Sb3Al2P3As2 [R3m] was studied in PET-OMAD-S (machine-learned potential), where its volume per atom equals 27.5 A^3/atom.